DFT results

When 1T-platinum disulfide (at 3 GPa) is calculated with rev-vdW-DF2, the computed VBM–CBM gap is 0.00 eV. In the lab, PtS2 (P-3m1) at ambient pressure shows a band gap of 0.95 eV (layer-type structure).

When BiMoN$_3$ in Cmcm (under biaxial strain of -3% in the (001) plane) is calculated with HSE06, the computed VBM–CBM gap is 0.90 eV.

When Hf$_3$TiO$_8$ in Immm is calculated with DD-r2SCANH, the computed VBM–CBM gap is 4.87 eV.

We ran PBEsol on Re5Ga in Cmmm and found that its computed VBM–CBM gap is 0.00 eV.

When Al$_3$BN$_2$P$_2$ in P$\bar{4}$m2 is calculated with HSE06, the computed VBM–CBM gap is 1.13 eV.

We ran HSE06 on Ca$_2$AgInTe$_4$ in I$\bar{4}$2m and found that its computed VBM–CBM gap is 2.10 eV.

When Si$_3$C in Pmn2$_1$ (under biaxial strain of -0.5% in the (100) plane) is calculated with MS-B86bl, the computed VBM–CBM gap is 0.00 eV.

We ran r2SCANh on CsScCdF$_6$ in P312 and found that its computed VBM–CBM gap is 7.02 eV.

We ran PBEsol on ScInN$_2$ in R3m (-1.5% (0001) biaxial strain, out-of-plane dimension fixed) and found that its computed VBM–CBM gap is 1.35 eV.

We ran PBEsol on Mg$_5$ZnTe$_6$ in P$\bar{3}$1m (uniaxial [0001] strain of +2%) and found that its computed VBM–CBM gap is 0.00 eV.

When HfVInC in P$\bar{3}$m1 is calculated with r²SCAN, the computed VBM–CBM gap is 0.00 eV.

We ran HISS on YRu$_2$Ge$_2$ in I4/mmm (same cell size and shape as CaRu$_2$Ge$_2$) and found that its computed VBM–CBM gap is 0.00 eV.

When SrCaO2 in P4/mmm (at 8 GPa) is calculated with LDA, the computed VBM–CBM gap is 3.15 eV.

When Cs$_2$AuSb in Cmcm is calculated with rMS-RPBEl, the computed VBM–CBM gap is 1.32 eV.

We ran HSEsol+SOC on ScSb$_3$Se$_4$Te$_2$ in Cm and found that its computed VBM–CBM gap is 0.77 eV.

When TaZr$_2$Ge$_6$ in C222 is calculated with LDA, the computed VBM–CBM gap is 0.00 eV.

We ran LDA on In$_2$AgZn in Pm (same cell size and shape as Au$_2$AgZn) and found that its computed VBM–CBM gap is 0.00 eV.

We ran PBEsol on Ta4ZnC2S in P-6m2 and found that its computed VBM–CBM gap is 0.00 eV.

When SnCdSeTe in Pmc2$_1$ is calculated with SCAN+rVV10, the computed VBM–CBM gap is 0.00 eV.

We ran r²SCAN on HfVTa$_4$Nb$_4$ in P$\bar{1}$ and found that its computed VBM–CBM gap is 0.00 eV.

We ran PBE0 on CsRbCaH4 in I4mm (+3% shear strain between [100] and [001]) and found that its computed VBM–CBM gap is 4.90 eV.

When ZrTiSi$_2$O$_8$ in Immm (same cell size and shape as ZrTiGe$_2$O$_8$) is calculated with HSE06, the computed VBM–CBM gap is 2.80 eV.

We ran HSE06 on In$_5$As$_4$Sb in R3m and found that its computed VBM–CBM gap is 0.00 eV.

When LuScTa$_2$O$_8$ in P2 is calculated with MS-PBEl, the computed VBM–CBM gap is 4.41 eV.